- monoclinic SrSbO3 in No. 12: hybrid DFT (HSE06) mean atomic volume 14 Å³ per atom
- monoclinic germanium arsenide: rev-vdW-DF2 mean atomic volume 23 Å³ per atom
- trigonal ScHgCsF6 in No. 149: DFT (PBEsol) effective mass of electrons 0.92 mₑ
- orthorhombic SnPb2S3 in No. 71, initial space group: Immm: DFT (r2SCAN) shear modulus (VRH average) 32.47 GPa, Young's modulus E in the Hill approximation 82.05 GPa, Poisson's ratio νH in the Hill approximation 0.263, longitudinal wave velocity of the polycrystalline aggregate 3.883 km/s, aggregate shear-wave velocity VS 2.201 km/s
- C18H10Te2 in P21/c: r2SCAN+D4 (remark: without LO-TO splitting) top zone-centre optical mode 3203 1/cm
- rhombohedral Al2Ga3In2Sb7 in No. 160: DFT (r2SCAN) mean atomic volume 31 Å³ per atom
- rhombohedral TaBiBa2O6 in No. 148: GW (G0W0@PBEsol) photon energy at which the absorption coefficient reaches 10 μm⁻¹ 4.146 eV, reflectance R at λ = 589 nm 15.04 %, n(589 nm) 2.267, absorption index k at 589 nm 0.000, n(193 nm) 2.610, absorption index k at 193 nm 1.491
- tetragonal Pt2TiZrSi2 in No. 115: SevenNet-l3i5 (machine-learned potential) formation energy -1.0 eV atom⁻¹